Calculated properties

orthorhombic Al3In2P4Sb (space group Imm2, #44) / PET-OMat-S (machine-learned potential) / lowest optical phonon at the zone centre (negative if imaginary) 59.27 cm⁻¹
hexagonal Ni3YSi2 (space group P6/mmm, #191) / PET-OMat-S (machine-learned potential) / lowest optical phonon at the zone centre (negative if imaginary) 57.91 cm⁻¹
trigonal PbSr5Se6 (space group P-31m, #162) / DFT-PBEsol / lowest optical phonon at the zone centre (negative if imaginary) 50.54 cm⁻¹ / mean electronic relative permittivity 6.415 / long-wavelength refractive index (mean over directions) 2.533 / birefringence (extraordinary less ordinary index) 0.066
tetragonal Hg5S2Te3 (space group I-4m2, #119) / Stillinger-Weber (force field) / lowest optical phonon at the zone centre (negative if imaginary) 32.13 cm⁻¹
cubic PtRhMn4 (space group F-43m, #216) / PET-OMat-S (machine-learned potential) (remark: not the ground state) / lowest optical phonon at the zone centre (negative if imaginary) 113.4 cm⁻¹
Sr2CuPAs (space group Cmc21) / DFT-PBEsol / lowest optical phonon at the zone centre (negative if imaginary) 33.30 cm⁻¹
hexagonal diamond Si (space group P63/mmc, #194) / Tersoff (force field) / lowest optical phonon at the zone centre (negative if imaginary) 155.7 cm⁻¹
tetragonal TaZr4N4 (space group I4/m, #87) / PET-OMat-S (machine-learned potential) / lowest optical phonon at the zone centre (negative if imaginary) 117.3 cm⁻¹